Simulation summary

* Zr6InAl (P4/mmm), Pb substituting for In, 1 in 4: r2SCAN meta-GGA lattice constant a 4.423 Å, lattice constant c 8.865 Å, mean distance from the doped site to its 12 nearest neighbours 3.173 Å, change in volume per atom 0.327 %
* stannite Cu2HgSiTe4 (I-42m), platinum atom occupying a silicon lattice site, substitution level 1/5: optB88-vdW substitution energy 0.49 eV
* AsP3 (R3m): HSE06+D3(BJ) density of states within about 0.4 eV of the Fermi level 0.103 states/eV per atom
* Cu4Sn3Bi (Pmm2), antimony atom occupying a bismuth lattice site, substitution level 1/4: r2SCAN meta-GGA density of states within about 0.4 eV of the Fermi level 0.345 states/eV per atom
* K3TaSe2Po2 (Fmm2), hafnium atom occupying a tantalum lattice site, substitution level 1/4: DFT (PBEsol) calculated widest gap near the Fermi level 1.306 eV, calculated gap between filled and empty levels 0.000 eV
* VCr4Al (F-43m): r2SCAN meta-GGA lattice constant a 6.675 Å
* TaNb5Ru6 (Immm), (001) surface, 12.6 Å film: r2SCAN meta-GGA mean distance to the nearest neighbour 2.646 Å, distance between the film's outermost nuclei 10.87 Å, shortest distance between two atoms 2.553 Å
* V2Ru4GaSi (P42/mmc): r2SCAN meta-GGA density of states within about 0.4 eV of the Fermi level 0.575 states/eV per atom, spin polarisation near the Fermi level 33.58 %, largest spin moment on one atom 0.509 μB, energy of mixing from VRu2Ga and VRu2Si in the P42/mmc structure -9.725 meV/atom
* Y5Te (P4/mmm), (1 1 0) face, slab thickness = 5.4 Å: N12 density of states within about 0.2 eV of the Fermi level 1.535 states/eV per atom
* Ca3Pd2As4 (C2/m), (110) surface, 8.1 Å film: rMS-RPBEl (remark: doubtful: it includes the strain energy of another functional's geometry) surface energy 0.70 J/m2
* YSc5N6 (P2/m): HSE06 hybrid DFT calculated band gap 0.86 eV
* Cs2K2HgSb2 (R-3m), (11-20) surface, 15.2 Å film: HISS electron affinity 2.03 eV
* BaScSn (P4/nmm), (1 0 0) face, slab thickness = 7.4 Å: r2SCAN meta-GGA surface energy 0.80 J/m2
* Sr2Pd2Ag (P4/mbm), (1 0 0) face, slab thickness = 18.5 Å: DFT-LDA density of states within about 0.2 eV of the Fermi level 0.457 states/eV per atom
* Ca2MnPd3As4 (P-4m2), neutral palladium-on-arsenic antisite (site 2 of 3), 30-atom simulation cell: r2SCAN meta-GGA density of states within about 0.4 eV of the Fermi level 0.404 states/eV per atom, spin polarisation near the Fermi level 10.21 %, net spin moment of the cell 11.96 μB, largest spin moment on one atom 4.075 μB
* Ta3WS7Se (Cm), neutral native sulfur interstitial, vs. pure elements, 36 atoms/cell: PET-OMat-S (machine-learned potential) (remark: doubtful: it includes the strain energy of another functional's geometry) defect formation energy 2.06 eV
* Ni6Zn2Ge (P-62m), neutral Ge-on-Ni antisite (12-fold site), 27-atom cell: r2SCAN meta-GGA density of states within about 0.4 eV of the Fermi level 0.738 states/eV per atom
* In2SnBr2I2 (C2/m): r2SCAN+rVV10+SOC (remark: doubtful: it includes the strain energy of another functional's geometry) energy of formation -0.80 eV/atom
* ordered ZrCuSiAs0.5P0.5 (P4mm): r2SCAN+SOC density of states within about 0.4 eV of the Fermi level 0.181 states/eV per atom
* AgGa2AsSe2 (I-4m2), (1 0 0) face, slab thickness = 6.0 Å: DFT (PBEsol) (remark: doubtful) work function 4.74 eV
* EuIrAl4Si2 (P4/mmm), nickel atom occupying an iridium lattice site, substitution level 1/4: HSE06 hybrid DFT (remark: doubtful: it includes the strain energy of another functional's geometry) substitution energy 1.50 eV
* LaTi2Ga4 (I4/mmm), (1 0 0) face, slab thickness = 13.7 Å: DFT (PBEsol) work function 4.36 eV
* La6AuGa (C2/m): HSE06 hybrid DFT density of states within about 0.4 eV of the Fermi level 0.776 states/eV per atom
* Co4Pd3 (P3m1), cadmium atom occupying a palladium lattice site (site 1 of 6), with 16.7% cadmium: BEEF-vdW density of states within about 0.4 eV of the Fermi level 1.064 states/eV per atom, spin polarisation near the Fermi level -69.57 %, net spin moment of the cell 15.82 μB, largest spin moment on one atom 1.988 μB
* CoNi3Si4 (R3), neutral nickel-on-silicon antisite (next to 2 Co, 5 Ni and 6 Si), vs. pure elements, 32 atoms/cell: MACE-MPA-0 (machine-learned potential) defect formation energy -0.16 eV
* In2Si2O7 (C2/m): r2SCAN meta-GGA calculated widest gap near the Fermi level 3.603 eV, calculated gap between filled and empty levels 3.603 eV
* TiSi4TaC6 (P3m1), Ga substituting for Si (site 1 of 4), 1 in 16: r2SCAN meta-GGA density of states within about 0.4 eV of the Fermi level 0.161 states/eV per atom
* ordered PbSnSe0.5Te1.5 (R3m): DFT (PBEsol) bulk modulus 48 GPa
* U2Co2Sn (P4/mbm), (1 0 0) face, slab thickness = 10.8 Å: DFT (PBEsol) net moment 0.25 μB/atom
* KNa2Cu3P2 (R-3m), strontium atom occupying a sodium lattice site, substitution level 1/8: HSE06 hybrid DFT calculated widest gap near the Fermi level 1.288 eV, calculated gap between filled and empty levels 0.000 eV
* CuInO3 (R3m): DFT (PBEsol) energy of formation -1.01 eV/atom
* YCuSi3 (P2/m), (1 1 0) face, slab thickness = 8.4 Å: r2SCAN meta-GGA mean distance to the nearest neighbour 2.409 Å, distance between the film's outermost nuclei 7.252 Å, shortest distance between two atoms 2.251 Å